{"formula": "4H-SiC (0001) surface with the remaining sites H-covered", "case": "reaction SiH3* → SiH2* + H* (decomposition of an adsorbed fragment; the group's H moves to a surface Si atom that is two bonds from its site) at two neighbouring top atoms (Si-SiH3 and bare Si), surface cell area 0.98 nm²", "xc": "r2SCAN+rVV10", "remark": "this method missed its lab check on barriers", "forward reaction barrier, E_a,fwd [eV]": 0.43, "reverse reaction barrier [eV]": 0.53}
{"formula": "a-Si3N4 with 4.3 NH2/nm² and 4.3 NH/nm²", "case": "reaction N-H* + AlCl3 → N-AlCl2* + HCl, 1.16 nm² surface unit cell", "xc": "r2SCAN+rVV10", "remark": "this method missed its lab check on barriers; its edge-sharing tetrahedra may be unusually reactive; one patch of a glass that a learned potential made; the slab has a lower form", "energy barrier with respect to the adsorbed state [eV]": 1.10, "E_TS − E(separated reactants) [eV]": -1.43}
{"formula": "otherwise clean Si(001)-2×1", "case": "reaction SiCl2* → SiCl* + Cl* (decomposition of an adsorbed fragment; the group's Cl moves to a surface Si atom that is two bonds from its site) bridging the two atoms of one dimer (Si and Si), 2.36 nm² cell", "xc": "r2SCAN+rVV10", "remark": "this method missed its lab check on barriers; a state with two lone dangling bonds may have a lower, spin-polarized form", "forward reaction barrier, E_a,fwd [eV]": 0.67, "reverse reaction barrier [eV]": 0.71}
{"formula": "a-TiO2 with a surface OH coverage of 4.1 per nm²", "case": "reaction O-H* + MoCl5 → O-MoCl4* + HCl at a full inhibitor layer of bis(dimethylamino)dimethylsilane (bound by SiMe2(NMe2)2 + H* → SiC4H12N* + C2H7N; 2.0 per nm²), 1.46 nm² surface unit cell", "xc": "rev-vdW-DF2//r2SCAN+rVV10", "remark": "not checked against measurements; one patch of a glass that a learned potential made; the adsorbed precursor is ionized, so this holds only at about one per cell", "energy barrier with respect to the adsorbed state [eV]": 0.68}
{"formula": "a-Al2O3 with a surface OH coverage of 7.2 per nm²", "case": "reaction O-H* + Mo(PhEt)2 → O-Mo(PhEt)(PhEt·H)* (Mo(PhEt)2 = bis(ethylbenzene)molybdenum) at a full inhibitor layer of bis(dimethylamino)dimethylsilane (bound by SiMe2(NMe2)2 + H* → SiC4H12N* + C2H7N; 1.8 per nm²), less one molecule per cell,, 1.11 nm² surface unit cell", "xc": "r2SCAN+rVV10", "remark": "not checked against measurements; an unconfirmed saddle; crowded by its periodic images; one patch of a glass that a learned potential made; the slab has a lower form", "energy barrier with respect to the adsorbed state [eV]": 1.72}
{"formula": "otherwise H-covered GaN(0001), with one Sc atom in the nearest like top site that isn't bonded to the site", "case": "reaction NH2* + H* → NH3(g) (recombinative desorption) at two neighbouring top atoms (Ga-NH2 and Ga-H), H on three top atoms in four, 1.05 nm² cell", "xc": "HSE06-D3(BJ)//r2SCAN+rVV10", "remark": "r2SCAN+rVV10 missed its lab check on barriers; the surface rearranged as it relaxed", "forward reaction barrier, E_a,fwd [eV]": 2.38, "reverse barrier from the adsorbed products [eV]": 0.34, "ΔE‡_overall, largest rise from any state to a subsequent one, desorption step included [eV]": 3.07}
{"formula": "a-SiO2 with a surface OH coverage of 4.1 per nm²", "case": "reaction O-H* + SiH3(NSi2H6) → O-SiH2(NSi2H6)* + H2, 1.45 nm² surface unit cell", "xc": "optB88-vdW//r2SCAN+rVV10", "remark": "r2SCAN+rVV10 missed its lab check on barriers; one patch of a glass that a learned potential made; the slab has a lower form", "energy barrier with respect to the adsorbed state [eV]": 1.67, "E_TS − E(separated reactants) [eV]": 0.72}
{"formula": "Rh(111) surface, no adsorbates or surface termination groups", "case": "reaction AlMe3 → AlMe2* + Me* (dissociative adsorption), surface cell area 0.99 nm²", "xc": "rev-vdW-DF2//r2SCAN+rVV10", "remark": "r2SCAN+rVV10 missed its lab check on barriers; its electronic state is in doubt; r2SCAN+rVV10's magnetism here may be an artefact", "activation energy with respect to the adsorbed reactant [eV]": 0.00, "saddle-point energy relative to the separated reactants [eV]": -2.19, "reverse reaction barrier [eV]": 0.04}
{"formula": "hydrogen-covered Si(001)-(2×1) surface, apart from the reaction site, with one phosphorus atom in the nearest equivalent top-layer site that has no bond to the reaction site", "case": "reaction Cl* + H* → HCl(g) (recombinative desorption) at the two atoms of one dimer (Si-Cl and Si-H), H-free P, 2.36 nm² cell", "xc": "HSE06-D3(BJ)//r2SCAN+rVV10", "remark": "r2SCAN+rVV10 missed its lab check on barriers; a bare dimer is flat rather than buckled in some state; a lower path may exist; no saddle was found", "forward reaction barrier, E_a,fwd [eV]": 2.99, "ΔE‡_overall, largest rise from any state to a subsequent one, desorption step included [eV]": 2.99}
{"formula": "amorphous MoO3 with 4.1 OH per nm² (a model of molybdenum's native oxide)", "case": "reaction O-H* + Ru(tmm)(CO)3 → O-Ru(CO)3(tmm·H)* (Ru(tmm)(CO)3 = tricarbonyl(trimethylenemethane)ruthenium), 1.46 nm² cell", "xc": "optB88-vdW//r2SCAN+rVV10", "remark": "r2SCAN+rVV10 missed its lab check on barriers; one patch of a glass that a learned potential made", "energy barrier with respect to the adsorbed state [eV]": 0.91, "E_TS − E(separated reactants) [eV]": 0.00}
{"formula": "m-ZrO2(-111) fluorinated to 18.0 F per nm²", "case": "ligand transfer F* + BCl3 → Cl* + BFCl2, which hands Cl to a top Zr atom (originally bonded to 5 F and 3 O), surface unit cell of 1.33 nm²", "xc": "rev-vdW-DF2//r2SCAN+rVV10", "remark": "r2SCAN+rVV10 missed its lab check on barriers; a higher saddle may lie on the way; the starting site has a lower form; the surface is metastable, as it has a lower form", "reaction barrier with respect to the adsorbed reactant [eV]": 0.54, "transition-state energy vs. reactants at infinite separation [eV]": 0.21, "reverse barrier from an intermediate [eV]": 0.10}
{"formula": "clean Si(001)-2x1", "case": "reaction SiH3CH3(g) → SiH2CH3* + H* (dissociative adsorption; SiH2CH3 goes to the Sb atom and H to the Si atom) at the two atoms of one dimer (bare Si and bare Sb), surface cell area 2.36 nm²", "xc": "RPBE//r2SCAN+rVV10", "remark": "r2SCAN+rVV10 missed its lab check on barriers", "activation energy with respect to the adsorbed reactant [eV]": 0.64, "saddle-point energy relative to the separated reactants [eV]": 0.75, "reverse reaction barrier [eV]": 1.11, "overall reaction barrier, maximum energy rise from any state to a subsequent state [eV]": 0.75}